Calculated properties

r²SCAN+U gives monoclinic SrNiHf2O6 (strontium nickel hafnium oxide) in Pm a mass per unit volume of 7.67 g/cc and an energy relative to competing phases of 59 meV per atom.
DFT-r2SCAN gives trigonal MnCr2VTe6 (manganese chromium vanadium telluride) in P-31m a r²SCAN-calculated μ_0M_s of 0.56 T, a self-consistent r2SCAN anisotropy field of 16.4 T, a theoretical limit of the maximum energy product (self-consistent r2SCAN) of 62 kJ/m³ and a self-consistent r2SCAN magnetic hardness parameter of 3.83.
a test of r²SCAN+U's magnetic order (no splitting calculated) predicts that monoclinic SrCoAs2O7 in P21/c (remark: not an altermagnet, but too close in energy to one to be ranked) has an average altermagnetic spin splitting (HSE06) of 0.000 eV.
DFT-r2SCAN predicts that Fe2Nb4O13 in C2/m has a net magnetization of 0.00 μB per atom.
DFT-r2SCAN predicts that cubic MoIrAl3 intermetallic in Pm-3m has a mass per unit volume of 8.18 g/cc, an energy relative to competing phases of 150 meV per atom, a cohesion energy of 5.21 eV per atom and a DOS at EF of 0.59 per eV per atom.
PBEsol+DMFT at 600 K with U = 6.4 eV and a fixed double counting, paramagnetic gives tetragonal CaFeNiP2 (calcium iron nickel phosphide) in I-4m2 (u: 6.4, double counting: fixed, bands: pbesol, kelvin: 600) a gap in the paramagnetic DMFT spectral function of 0.0 eV, a ratio of the DMFT effective mass to the band mass of 2.13, a γ per formula unit (DMFT) of 26.0 mJ/(mol K²), a DMFT long-time local moment along one axis in the paramagnetic state, maximum over sites of 1.03 Bohr magnetons and a largest DMFT instantaneous local moment m_inst along the spin quantisation axis of 1.90 Bohr magnetons.
DFT-r2SCAN gives LiCaP in P63/mmc a cell volume per atom of 19.2 Å3/atom.
r²SCAN+rVV10 predicts that Au4MoTe4 in Pca21 has a net magnetization of 0.00 μB per atom.
DFT-r2SCAN predicts that Nb2HgZn2Al2Si2 in Cmcm has a cell volume per atom of 16.4 Å3/atom.
r²SCAN+U gives NiCrO2 in P21/m a net magnetization of 0.50 μB per atom.
r²SCAN+U predicts that tetragonal LiCuMnSnO4 in I-4 has a mass per unit volume of 4.99 g/cc, an energy relative to competing phases of 212 meV per atom and a DOS at EF of 0.01 per eV per atom.
DFT-HSE06 gives Cs3Ba2Be3F13 in P63/m a calculated smallest valence-to-conduction band separation at the same k-point of 7.75 eV.
DFT-HSE06 gives tetragonal Ca6AuO8 (calcium gold oxide) in I4/mmm a calculated smallest valence-to-conduction band separation at the same k-point of 1.99 eV.
DFT-r2SCAN predicts that tetragonal SrMnGe (strontium manganese germanide) in P4/mmm has an enthalpy of formation of -0.49 eV per atom.
DFT-r2SCAN predicts that cubic Fe7Co8Sn intermetallic in Pm-3m has a net magnetization of 2.20 μB per atom.
DFT-HSE06 predicts that Ho2(SO4)3 in Pbcn (remark: 4f levels left out) has a calculated band gap Eg of 7.89 eV.
r²SCAN+rVV10 gives Rb7K2Pt2C4I5 in P21/m an enthalpy of formation of -0.90 eV per atom.
r²SCAN+U+rVV10 predicts that triclinic Pb2Cu9O8 (lead copper oxide) in P-1 has a cell volume per atom of 14.3 Å3/atom.
r²SCAN+U predicts that rhombohedral La2CuAlO6 (lanthanum copper aluminum oxide) in R32 has a bulk modulus B0 of 185 GPa.
DFT-r2SCAN predicts that trigonal AlTi2N3 (aluminum titanium nitride) in P3m1 has an energy relative to competing phases of 29 meV per atom and a DOS at EF of 0.27 per eV per atom.
DFT-r2SCAN gives tetragonal BaB6O in P4/mmm a shear modulus of 70.7 GPa and a tensile modulus of 182 GPa.
r²SCAN+rVV10 predicts that the (121) surface plane of tetragonal HgCdGeSiP4 in I-4 has a surface energy γ of 0.94 J/m^2.
DFT-r2SCAN gives orthorhombic Mg3B2N4 in Immm a cell volume per atom of 10.1 Å3/atom.
DFT-r2SCAN predicts that the (01-15) surface plane of rhombohedral LaCuRe2O6 (lanthanum copper rhenium oxide) in R32 has a surface energy γ of 1.10 J/m^2.
DFT-r2SCAN predicts that the (001) surface of monoclinic GeO2 in P21/c has a surface energy γ of 1.43 J/m^2.
r²SCAN+U, by a search for non-collinear orders predicts that HTB-FeF3 in Cmcm has a M_tot (noncollinear) of 0.00 μB per formula unit.
DFT-r2SCAN predicts that triclinic NiGa3O3 (nickel gallium oxide) in P1 has an enthalpy of formation of -1.56 eV per atom.
DFT-r2SCAN predicts that TiNiSi in P-62m has an enthalpy of formation of -0.82 eV per atom.
r²SCAN+U predicts that rhombohedral NiCrO3 (nickel chromium oxide) in R3c has a cell volume per atom of 9.4 Å3/atom.
DFT-r2SCAN predicts that Co2O(AsO4) in C2/c has a shear modulus of 62 GPa and a tensile modulus of 160 GPa.
DFT-r2SCAN predicts that orthorhombic Mn2Ni2H (manganese nickel hydride) in Cmce has an enthalpy of formation of -0.20 eV per atom.
r²SCAN+rVV10 predicts that monoclinic SnSe7 (tin selenide) in P2 has a net magnetization of 0.00 μB per atom.